When the Pt$_{Ga}$ defect in wurtzite GaN (charge +1, spin 1, about Cs symmetry, nucleus: Ga with 4 N at 1.93 to 1.99 Å, 3.24 Å from the atom with the most spin, mean of 2 alike) is calculated with PBEsol on HSE06 geometries (remark: the ground state is unsure), the e²qQ/h for ⁶⁹Ga is 14.7 MHz and the spin-up minus spin-down electron count in the atom's Voronoi cell is 0.009 electrons. We ran r²SCAN on HSE06 geometries on Cd on Ga's site in beta-Ga2O3 (space group C2/m) (charge +1, spin 1, on the Ga site with 6 O at a mean 2.00 Å, about Cs symmetry, nucleus: Ga with 6 O at 1.93 to 2.04 Å, 2.01 Å from the atom with the most spin, mean of 2 alike) and found that its e²qQ/h for ⁶⁹Ga is 7.92 MHz and its spin-up minus spin-down electron count in the atom's Voronoi cell is -0.004 electrons. When Li on Zn's site next to Zn on Ga's site in InGaZnO4 (space group P2/m) (Ga and Zn ordered in rows, charge +1, spin 3/2, about C1 symmetry, nucleus: Ga with 5 O at 1.87 to 2.14 Å, 1.91 Å from the atom with the most spin) is calculated with r²SCAN on HSE06 geometries (remark: the sign means little, as η is near 1), the e²qQ/h for ⁶⁹Ga is -11.5 MHz. When a Si$_{C}$-Ga$_{Si}$ pair in 4H-SiC (4H polytype, charge 0, spin 1/2, on the hexagonal site of Si and the quasi-cubic site of C, about Cs symmetry, nucleus: Ga with 3 C at 1.95 to 1.96 Å and 1 Si at 2.29 Å, part of the defect, 2.29 Å from the atom with the most spin) is calculated with r²SCAN on HSE06 geometries, the e²qQ/h for ⁶⁹Ga is 47.5 MHz and the spin-up minus spin-down electron count in the atom's Voronoi cell is 0.148 electrons.